DFT results

formula; symmetry; method; result
triclinic C6H7BrClN; P-1; HSE06 hybrid DFT; calculated band gap 4.75 eV
orthorhombic SrMn2O4; Pbcm; r²SCAN+U shifted to the HSE06 gap; "onset of direct absorption at 1 per μm 4.04 eV; calculated onset above band gap 0.03 eV; onset of direct absorption at 10 per μm 4.20 eV; direct absorption at 589 nm 0.00 per μm; efficiency of an ideal solar cell 0.5 μm thick by direct absorption 0.0 %"